Calculated properties

ScZr3In3, (0001)-oriented film, thickness ≈ 12 Å, indices referred to the ordered cell, Cd substituted for the outermost In; HSE06 hybrid DFT (remark: doubtful: this k-mesh is coarse for a metal); WF: 4.0 eV
cerium antimonide (CeSb) (Fm-3m, No. 225), (001) facet, 9.4 Å slab; r2SCAN meta-GGA; WF: 3.7 eV